First-principles data

PtAl [P213], free-standing wire, 2.1 nm across and running along [100],, Al58Pt58 per period, 116 atoms in total; RPBE on rescaled r²SCAN geometries; DOS at E_F 0.361 states/(eV atom)
MFM capacitor at V = 0 (film: Pca21 HfO2 (001), both electrodes: Mo (110)), 8 cation planes thick, bcc Mo strained to fit the film, abrupt single-domain model, polarization counted from cubic fluorite, with 1/2 H added for each outermost cation at its top interface; RPBE on r²SCAN+rVV10 geometries (remark: not checked against measurements); change in mean electron barrier of both interfaces on polarization reversal (P_up − P_down) 0.01 eV; energy of the up-polarized state relative to the down-polarized state -0.09 J m-2
alpha-Ga2O3 [R-3c], Be atom occupying a Ga lattice site (Be_Ga); G0W0@r²SCAN + r²SCAN relaxation energies (remark: may be too deep; the carriers may be the host's own; a charge may not be stable; the host's gap may be too narrow; the carriers probably lie mostly on the host's atoms; not converged with the cell's size; not checked against measurements); (3+/2+) CTL above the VBM 0.73 eV
dissociative electron attachment to gas-phase FeI2(CO)2 yielding I⁻ and FeI(CO)2; CCSD(T)//ωB97X-D3(BJ) (remark: not checked against measurements; a ground state's spin is unsure); thermochemical threshold E_th(0 K) -0.80 eV
WO2Cl2_ad on the Si-terminated (112) facet of tetragonal WSi2 in the presence of 14.5 preadsorbed silicon atoms per nm², supercell area of 1.24 nm²; r²SCAN+rVV10//rev-vdW-DF2 (remark: the same calculation in rev-vdW-DF2 missed its lab check on clean surfaces; the surface itself rearranges; the search may have missed a lower arrangement of the layer); E_ads (negative if bound) -2.48 eV
Ti [P63/mmc], free-standing (0001) slab, 3.01 nm thick,, 13-layer slab at 300 K, current in the [1-100] direction; r²SCAN (remark: not checked against measurements; magnetic here, unlike the bulk, perhaps spuriously; functionals differ widely on its moments); width-normalized ballistic conductance 22.0 G₀/nm; ballistic conductance per unit cross-sectional area 0.566 ×10¹⁵ S/m²; ballistic conductance per unit area relative to bulk 0.952; fraction of bulk conductivity at the same constant scattering time 0.874; relative contribution of the majority spin channel to the total ballistic conductance 54 %
loss of one H atom from adsorbed NH3 to the Ru(0001) surface, leaving NH2* and H*, at a CO precoverage of 9.8 per nm², supercell area of 1.02 nm²; harmonic transition-state theory on r²SCAN+rVV10//rev-vdW-DF2 (remark: the same calculation in rev-vdW-DF2 missed its lab check on clean surfaces' barriers); log10(k_f/s⁻¹) at 200 °C -3.5; log10(k_f/s⁻¹) at 300 °C -0.6; log10(k_f/s⁻¹) at 400 °C 1.5; log10 k_b (s⁻¹ per site, unit coverages) at 300 °C 2.2
grain-boundary diffusion of W along the Σ11 (113)[1-10] symmetric tilt boundary of fcc Ir; PBEsol (remark: the same calculation in r2SCAN missed its lab check); relative energy of substitutional W, referenced to the most stable W state there 0.00 eV; energy of the W–vacancy complex on Ir sites above the most stable W configuration there 1.68 eV
interstitial hydrogen in amorphous indium tin oxide (In:Sn = 9:1), charge: -1, H–In bonds: 1.77 Å and 2.25 Å, nearest O to H: 2.26 Å; r²SCAN (remark: a learned potential made the glass; this method's wavenumbers just missed their lab check); wavenumber of the stiffest harmonic H mode 1690 1/cm; H Bader charge -0.42 e
zircon-type ZrSiO4, F atom occupying an O lattice site (F_O), charge 0, spin 1/2, about Cs symmetry, nucleus: Zr with 7 O at 2.06 to 2.28 Å and 1 F at 2.28 Å, 3.91 Å from the atom with the most spin; HSE06 (remark: hardly checked against measurements for such a metal; this charge is never the stable one; the orbital term is left out, and may be large; the isotropic part lacks core polarization); Zr-91 spin-dipolar hyperfine constant A_dip (A∥ = A_iso + 2A_dip) 1.24 MHz
Ni2Al3 [P-3m1], Ge impurity, rich limits from the elemental reference phases or the onset of spontaneous vacancy formation, neglecting secondary compound phases; optB86b-vdW on r²SCAN geometries (remark: the same calculation in r2SCAN missed its lab check; this route is in doubt); equilibrium activation energy for diffusion by the Ni vacancy mechanism, relative to its most stable site (Ni-rich limit) 7.01 eV; equilibrium activation energy Q for diffusion via Al vacancies in the Ni-rich limit, measured from its lowest-energy site 2.46 eV; equilibrium activation energy Q for diffusion via Ni vacancies in the Al-rich limit, measured from its lowest-energy site 2.89 eV; equilibrium activation energy for diffusion by the Al vacancy mechanism, relative to its most stable site (Al-rich limit) 3.49 eV
F/Al(110) at a coverage of 1.1 atoms/nm², recoil ejection of F from the surface, T = 0 K, cell area A = 0.90 nm², outward recoil ⊥ surface, outermost F bound to 1 surface Al; r²SCAN+rVV10 on r²SCAN geometries (remark: the same calculation in r2SCAN missed its lab check on differences between elements' cohesive energies); energy required to fully detach neutral F without re-optimisation of any atomic positions 5.54 eV